DFT results

r2SCAN ΔSCF on r2SCAN+rVV10 geometries run on hydroxylated monoclinic HfO2(-111), with 2.3 terminal OH and 2.3 bridging OH per nm², Ti atom (bonded to 4 O, and to O of the surface) of intact adsorbed Ti(OMe)4, coverage 0.76 per nm² (remark: not checked against measurements; a bond of the surface opens; less sure, as electrons probably drifted into a level that the hole pulls down; less sure for a transition metal in a compound) finished: core-level Ti 2p3/2 binding-energy shift (relative to Ti bonded to 4 O in gaseous Ti(OMe)4) = 0.60 eV, final-state (screening) part of the Ti 2p3/2 shift (relative to Ti bonded to 4 O in gaseous Ti(OMe)4) = -1.48 eV
HSE06 ΔSCF on r2SCAN+rVV10 geometries run on clean α-Al₂O₃(0001) surface, Ti atom (bonded to 4 I, and to 3 O of the surface) of intact adsorbed TiI4, at a coverage of 0.73/nm² (remark: not checked against measurements; partly dissociated, with a bond stretched by over 18%; at best metastable, as a reacted form is lower; less sure, as electrons probably drifted into a level that the hole pulls down; less sure for a transition metal in a compound) finished: core-level Ti 2p3/2 binding-energy shift (relative to Ti bonded to 4 I in gaseous titanium tetraiodide) = -0.47 eV
HSE06 ΔSCF on r2SCAN+rVV10 geometries run on hydroxylated (001) face of anatase-phase TiO₂ bearing 4.7 terminal OH groups per square nanometer, surface Ti atom (bonded to 5 O, and to O of the adsorbate; 1.5 Å below the adsorbate-free surface's top heavy atom) beside adsorbed atomic O, at a coverage of 0.78/nm² (remark: the real surface's full reconstruction is left out; a bond of the surface opens; less sure for a transition metal in a compound) finished: Ti 2p3/2 binding energy shift relative to the substrate peak = -0.47 eV
r2SCAN ΔSCF on r2SCAN+rVV10 geometries run on clean (111) surface of copper, Ti atom (bonded to 4 N, and to Cu of the surface) of intact adsorbed Ti(NMe2)4, at a coverage of 0.67/nm² (remark: not checked against measurements; less sure for a transition metal in a compound) finished: core-level Ti 2p3/2 binding-energy shift (relative to Ti bonded to 4 N in gaseous Ti(NMe2)4, after adding the adsorbate-free surface's work function) = -0.20 eV, initial-state part of the Ti 2p3/2 shift (relative to Ti bonded to 4 N in gaseous Ti(NMe2)4, after adding the adsorbate-free surface's work function) = 2.32 eV, final-state (screening) part of the Ti 2p3/2 shift (relative to Ti bonded to 4 N in gaseous Ti(NMe2)4, after adding the adsorbate-free surface's work function) = -2.52 eV
r2SCAN ΔSCF on r2SCAN+rVV10 geometries run on TiN(111), with a full layer of NH in the places of the next N, Ti atom (in F3Ti; bonded to 3 F, and to N of the surface) of the adsorbed product of the step N-H* + TiF4 → N-TiF3* + HF, coverage 1.08 per nm² (remark: not checked against measurements; an idealized termination; the product may have lower forms; less sure for a transition metal in a compound) finished: Ti 2p3/2 BE shift from Ti with 4 bonded F neighbors in TiF₄ vapor (WF of the adsorbate-free surface added) = -8.56 eV, titanium 2p3/2 chemical shift (initial-state part, relative to titanium bonded to 4 F in TiF₄ vapour, after adding the work function of the surface without adsorbates) = -3.35 eV, final-state (FS) term of the Ti 2p3/2 CLS (ref. Ti bound to 4 F in TiF₄ gas, adsorbate-free surface WF added) = -5.21 eV
PBEsol ΔSCF on r2SCAN+rVV10 geometries run on hydroxylated hexagonal La2O3(0001), with 10.0 OH per nm², Ti atom (in C4H12N2Ti; bonded to 2 N, and to 2 O of the surface) of the adsorbed product of the step O-H* + O-Ti(NMe2)3* → (O)2Ti(NMe2)2* + HNMe2 (earlier: Ti(NMe2)4 binds at O-H and loses NMe2 as HNMe2), coverage 0.83 per nm² (remark: not checked against measurements; one of several forms of this termination; the surface is metastable, as it has a lower form; the product may have lower forms; a little less sure, as it converged slowly; less sure for a transition metal in a compound) finished: core-level Ti 2p3/2 binding-energy shift (relative to Ti bonded to 4 N in gaseous Ti(NMe2)4) = -1.00 eV
PBEsol ΔSCF on r2SCAN+rVV10 geometries run on bare TiSi₂ (001) substrate (C54 phase), surface Ti atom (bonded to 8 Si, and to O and C of the adsorbate; level with the adsorbate-free surface's top heavy atom) beside intact adsorbed Mo(CO)6, at a coverage of 0.64/nm² (remark: its lab check passed, but had no case like this; the thin slab distorts; the surface is metastable, as it has a lower form; at best metastable, as a reacted form is lower) finished: Ti 2p3/2 binding energy shift relative to the substrate peak = 0.52 eV
r2SCAN ΔSCF on r2SCAN+rVV10 geometries run on W(110)-(2×1)-O (θ = 1/2, 3-fold hollow sites), Ti atom (in Cl3Ti; bonded to 3 Cl, and to 2 O of the surface) of the adsorbed product of the step TiCl4 → TiCl3* + Cl*, at a coverage of 0.88/nm² (remark: not checked against measurements; the product may have lower forms; less sure for a transition metal in a compound) finished: Ti 2p3/2 BE shift from Ti with 4 bonded Cl neighbors in TiCl₄ vapor (WF of the adsorbate-free surface added) = -4.31 eV, titanium 2p3/2 chemical shift (initial-state part, relative to titanium bonded to 4 Cl in TiCl₄ vapour, after adding the work function of the surface without adsorbates) = -0.57 eV, final-state (FS) term of the Ti 2p3/2 CLS (ref. Ti bound to 4 Cl in TiCl₄ gas, adsorbate-free surface WF added) = -3.74 eV
PBEsol ΔSCF on r2SCAN+rVV10 geometries run on bare monoclinic ZrO2(-111), Ti atom (in I3Ti; bonded to 3 I, and to 2 O of the surface) of reacted TiI4 (split into I3Ti (on O and Zr) and I (on Zr)), coverage 0.75 per nm² (remark: not checked against measurements; other products may be lower; less sure, as electrons probably drifted into a level that the hole pulls down; less sure for a transition metal in a compound) finished: core-level Ti 2p3/2 binding-energy shift (relative to Ti bonded to 4 I in gaseous titanium tetraiodide) = -1.04 eV
r2SCAN ΔSCF on r2SCAN+rVV10 geometries run on bare Ir(111), Ti atom (bonded to 4 O) of intact adsorbed Ti(OiPr)4, coverage 0.63 per nm² (remark: not checked against measurements; less sure for a transition metal in a compound) finished: core-level Ti 2p3/2 binding-energy shift (relative to Ti bonded to 4 O in gaseous Ti(OiPr)4, after adding the adsorbate-free surface's work function) = -0.58 eV, initial-state part of the Ti 2p3/2 shift (relative to Ti bonded to 4 O in gaseous Ti(OiPr)4, after adding the adsorbate-free surface's work function) = 2.63 eV, final-state (screening) part of the Ti 2p3/2 shift (relative to Ti bonded to 4 O in gaseous Ti(OiPr)4, after adding the adsorbate-free surface's work function) = -3.21 eV